Simulation summary

Q: What does RPBE ΔSCF on r2SCAN+rVV10 geometries give for a surface Pt atom (bonded to 9 Pt, and to O of the adsorbate; 0.1 Å above the adsorbate-free surface's top heavy atom) beside the adsorbed product of the step MoO2Cl2 → MoO2Cl* + Cl* on bare Pt(111) surface (at a coverage of 0.94/nm²) (remark: its lab check passed, but had no case like this; the program warned about the relaxation's electronic state; the product may have lower forms)?
A: The Pt 4f7/2 core-electron binding energy (CEBE) from E_F on a scale anchored to one measured line is 71.25 eV and the Pt 4f7/2 chemical shift referenced to the substrate's own Pt 4f7/2 line is 0.19 eV.